Task: estimate the r2SCAN meta-GGA result for ScRuPdAl (space group No. 47).
Answer: states at the Fermi level per eV per atom of its element (Sc 3d) 0.24, states at the Fermi level per eV per atom of its element (Ru 4d) 0.14, states at the Fermi level per eV per atom of its element (Pd 4d) 0.056 and states at the Fermi level per eV per atom of its element (Al 3p) 0.13

Task: estimate the r2SCAN+rVV10 result for Pt2InTe3 (space group P-3m1).
Answer: states at the Fermi level per eV per atom of its element (Pt 5d) 0.17, states at the Fermi level per eV per atom of its element (In 5s) 0.093, states at the Fermi level per eV per atom of its element (In 5p) 0.36, states at the Fermi level per eV per atom of its element (Te 5s) 0.029 and states at the Fermi level per eV per atom of its element (Te 5p) 0.19

Q: What does r2SCAN meta-GGA give for Pt2FeGe (space group No. 69)?
A: The states at the Fermi level per eV per atom of its element (Pt 5d) is 0.20, the states at the Fermi level per eV per atom of its element (Fe 3d) is 0.53, the states at the Fermi level per eV per atom of its element (Ge 4s) is 0.033 and the states at the Fermi level per eV per atom of its element (Ge 4p) is 0.16.

Task: estimate the r2SCAN meta-GGA result for Ba2Mg5Sn3 (space group No. 72).
Answer: states at the Fermi level per eV per atom of its element (Ba 5d) 0.35, states at the Fermi level per eV per atom of its element (Sn 5s) 0.018 and states at the Fermi level per eV per atom of its element (Sn 5p) 0.26

Task: estimate the r2SCAN meta-GGA result for YSc2Au6 (space group C2/m).
Answer: states at the Fermi level per eV per atom of its element (Y 4d) 0.50, states at the Fermi level per eV per atom of its element (Sc 3d) 0.78 and states at the Fermi level per eV per atom of its element (Au 5d) 0.053

Q: What does r2SCAN+U give for Ca2Mn2O5 (space group No. 8)?
A: The states at the Fermi level per eV per atom of its element (Ca 3d) is 0.003, the states at the Fermi level per eV per atom of its element (Mn 3d) is 0.15 and the states at the Fermi level per eV per atom of its element (O 2p) is 0.046.

Q: What does r2SCAN meta-GGA give for Sc2AuSi2 (space group No. 127)?
A: The states at the Fermi level per eV per atom of its element (Sc 3d) is 0.75, the states at the Fermi level per eV per atom of its element (Au 5d) is 0.13 and the states at the Fermi level per eV per atom of its element (Si 3p) is 0.21.

Q: What does r2SCAN meta-GGA give for CeAl (space group No. 63)?
A: The states at the Fermi level per eV per atom of its element (Ce 5d) is 0.55, the states at the Fermi level per eV per atom of its element (Ce 4f) is 0.87 and the states at the Fermi level per eV per atom of its element (Al 3p) is 0.21.

Task: estimate the r2SCAN meta-GGA result for U2Mn2C3 (space group No. 12).
Answer: states at the Fermi level per eV per atom of its element (U 6d) 0.22, states at the Fermi level per eV per atom of its element (U 5f) 1.41, states at the Fermi level per eV per atom of its element (Mn 3d) 0.52 and states at the Fermi level per eV per atom of its element (C 2p) 0.067

Q: What does r2SCAN meta-GGA give for La5Ru2Sb (space group No. 140)?
A: The states at the Fermi level per eV per atom of its element (La 5d) is 0.90, the states at the Fermi level per eV per atom of its element (La 4f) is 0.093, the states at the Fermi level per eV per atom of its element (Ru 4d) is 0.42, the states at the Fermi level per eV per atom of its element (Sb 5s) is 0.026 and the states at the Fermi level per eV per atom of its element (Sb 5p) is 0.17.

Task: estimate the r2SCAN meta-GGA result for CrMn2Rh (space group P4/mmm).
Answer: states at the Fermi level per eV per atom of its element (Cr 3d) 0.33, states at the Fermi level per eV per atom of its element (Mn 3d) 0.12 and states at the Fermi level per eV per atom of its element (Rh 4d) 0.19

Task: estimate the r2SCAN meta-GGA result for LiAg4Cl7 (space group No. 8).
Answer: states at the Fermi level per eV per atom of its element (Ag 4d) 0.71 and states at the Fermi level per eV per atom of its element (Cl 3p) 0.54

Q: What does r2SCAN meta-GGA give for Sc12Co6Sb (space group No. 204)?
A: The states at the Fermi level per eV per atom of its element (Sc 3d) is 0.45, the states at the Fermi level per eV per atom of its element (Co 3d) is 0.38, the states at the Fermi level per eV per atom of its element (Sb 5s) is 0.007 and the states at the Fermi level per eV per atom of its element (Sb 5p) is 0.069.

Q: What does r2SCAN meta-GGA give for LaIrCuGa2 (space group P4/nmm)?
A: The states at the Fermi level per eV per atom of its element (La 5d) is 0.69, the states at the Fermi level per eV per atom of its element (La 4f) is 0.087, the states at the Fermi level per eV per atom of its element (Ir 5d) is 0.26, the states at the Fermi level per eV per atom of its element (Cu 3d) is 0.13, the states at the Fermi level per eV per atom of its element (Ga 4s) is 0.054 and the states at the Fermi level per eV per atom of its element (Ga 4p) is 0.48.

Q: What does r2SCAN meta-GGA give for PdIrSbO6 (space group No. 163)?
A: The states at the Fermi level per eV per atom of its element (Pd 4d) is 0.22, the states at the Fermi level per eV per atom of its element (Ir 5d) is 0.93, the states at the Fermi level per eV per atom of its element (Sb 5s) is 0.027, the states at the Fermi level per eV per atom of its element (Sb 5p) is 0.025 and the states at the Fermi level per eV per atom of its element (O 2p) is 0.15.

Task: estimate the r2SCAN meta-GGA result for Ag6HfF12 (space group No. 148).
Answer: states at the Fermi level per eV per atom of its element (Ag 4d) 1.00, states at the Fermi level per eV per atom of its element (Hf 5d) 0.025 and states at the Fermi level per eV per atom of its element (F 2p) 0.20

Q: What does r2SCAN meta-GGA give for V3Mn8In (space group No. 156)?
A: The states at the Fermi level per eV per atom of its element (V 3d) is 1.00, the states at the Fermi level per eV per atom of its element (Mn 3d) is 0.53, the states at the Fermi level per eV per atom of its element (In 5s) is 0.029 and the states at the Fermi level per eV per atom of its element (In 5p) is 0.24.

Q: What does r2SCAN meta-GGA give for La2MgGa6 (space group No. 164)?
A: The states at the Fermi level per eV per atom of its element (La 5d) is 0.36, the states at the Fermi level per eV per atom of its element (La 4f) is 0.093, the states at the Fermi level per eV per atom of its element (Ga 4s) is 0.056 and the states at the Fermi level per eV per atom of its element (Ga 4p) is 0.22.

Q: What does r2SCAN meta-GGA give for Y2Zn3In3 (space group No. 47)?
A: The states at the Fermi level per eV per atom of its element (Y 4d) is 0.89, the states at the Fermi level per eV per atom of its element (Zn 3d) is 0.010, the states at the Fermi level per eV per atom of its element (In 5s) is 0.019 and the states at the Fermi level per eV per atom of its element (In 5p) is 0.32.

Task: estimate the r2SCAN meta-GGA result for ZnGa6Al (space group No. 12).
Answer: states at the Fermi level per eV per atom of its element (Zn 3d) 0.013, states at the Fermi level per eV per atom of its element (Ga 4s) 0.073, states at the Fermi level per eV per atom of its element (Ga 4p) 0.29 and states at the Fermi level per eV per atom of its element (Al 3p) 0.23

Q: What does r2SCAN meta-GGA give for Ba2ReO3N (space group Cmcm)?
A: The states at the Fermi level per eV per atom of its element (Ba 5d) is 0.068, the states at the Fermi level per eV per atom of its element (Re 5d) is 1.46, the states at the Fermi level per eV per atom of its element (O 2p) is 0.17 and the states at the Fermi level per eV per atom of its element (N 2p) is 0.074.

Task: estimate the r2SCAN meta-GGA result for HfNiRhCu (space group Pmmm).
Answer: states at the Fermi level per eV per atom of its element (Hf 5d) 0.21, states at the Fermi level per eV per atom of its element (Ni 3d) 0.18, states at the Fermi level per eV per atom of its element (Rh 4d) 0.048 and states at the Fermi level per eV per atom of its element (Cu 3d) 0.076

Q: What does r2SCAN meta-GGA give for Ca4Pt4Si3 (space group No. 15)?
A: The states at the Fermi level per eV per atom of its element (Ca 3d) is 0.19, the states at the Fermi level per eV per atom of its element (Pt 5d) is 0.13 and the states at the Fermi level per eV per atom of its element (Si 3p) is 0.27.

Q: What does r2SCAN meta-GGA give for Ca2CuAuP2 (space group No. 187)?
A: The states at the Fermi level per eV per atom of its element (Ca 3d) is 0.16, the states at the Fermi level per eV per atom of its element (Cu 3d) is 0.005, the states at the Fermi level per eV per atom of its element (Au 5d) is 0.014 and the states at the Fermi level per eV per atom of its element (P 3p) is 0.030.

Q: What does r2SCAN meta-GGA give for YMg14Ni (space group No. 38)?
A: The states at the Fermi level per eV per atom of its element (Y 4d) is 1.54 and the states at the Fermi level per eV per atom of its element (Ni 3d) is 0.45.

Q: What does r2SCAN meta-GGA give for Ti4Ta2Nb2W (space group No. 2)?
A: The states at the Fermi level per eV per atom of its element (Ti 3d) is 1.37, the states at the Fermi level per eV per atom of its element (Ta 5d) is 0.94, the states at the Fermi level per eV per atom of its element (Nb 4d) is 1.21 and the states at the Fermi level per eV per atom of its element (W 5d) is 0.52.

Task: estimate the r2SCAN meta-GGA result for Ti5Ni7 (space group P-3m1).
Answer: states at the Fermi level per eV per atom of its element (Ti 3d) 0.99 and states at the Fermi level per eV per atom of its element (Ni 3d) 0.51

Q: What does r2SCAN meta-GGA give for MoNi9Si2 (space group P4/mmm)?
A: The states at the Fermi level per eV per atom of its element (Mo 4d) is 1.99, the states at the Fermi level per eV per atom of its element (Ni 3d) is 0.60 and the states at the Fermi level per eV per atom of its element (Si 3p) is 0.36.

Q: What does r2SCAN meta-GGA give for YAgInSn (space group No. 47)?
A: The states at the Fermi level per eV per atom of its element (Y 4d) is 0.51, the states at the Fermi level per eV per atom of its element (Ag 4d) is 0.047, the states at the Fermi level per eV per atom of its element (In 5s) is 0.058, the states at the Fermi level per eV per atom of its element (In 5p) is 0.28, the states at the Fermi level per eV per atom of its element (Sn 5s) is 0.032 and the states at the Fermi level per eV per atom of its element (Sn 5p) is 0.20.

Q: What does r2SCAN meta-GGA give for La2RhPt3Ga4 (space group No. 115)?
A: The states at the Fermi level per eV per atom of its element (La 5d) is 0.89, the states at the Fermi level per eV per atom of its element (La 4f) is 0.12, the states at the Fermi level per eV per atom of its element (Rh 4d) is 0.43, the states at the Fermi level per eV per atom of its element (Pt 5d) is 0.26, the states at the Fermi level per eV per atom of its element (Ga 4s) is 0.062 and the states at the Fermi level per eV per atom of its element (Ga 4p) is 0.57.

Task: estimate the r2SCAN meta-GGA result for Ni5Pt (space group Amm2).
Answer: states at the Fermi level per eV per atom of its element (Ni 3d) 1.32 and states at the Fermi level per eV per atom of its element (Pt 5d) 0.49

Task: estimate the r2SCAN meta-GGA result for MgHf2Pt2 (space group No. 127).
Answer: states at the Fermi level per eV per atom of its element (Hf 5d) 0.98 and states at the Fermi level per eV per atom of its element (Pt 5d) 0.18